Calculated properties

1. Ta(110) (clean surface), Ga atom (in C2H5Ga; bonded to C, and to 3 Ta of the surface) of reacted GaEt3 (split into C2H5Ga (on Ta), C2H5 (on Ta), C2H4 (on Ta) and H (on Ta)), coverage 0.81 × 10¹⁴ cm⁻²: r²SCAN+rVV10 (remark: other products may be lower) internuclear distance of the gallium-carbon bond 1.97 angstrom, shortest Ga(adsorbate)–Ta(surface) bond length 2.69 angstrom, longest adsorbate–surface Ga–Ta bond 2.80 angstrom, perpendicular height above the outermost heavy atom of the adsorbate-free substrate 2.1 angstrom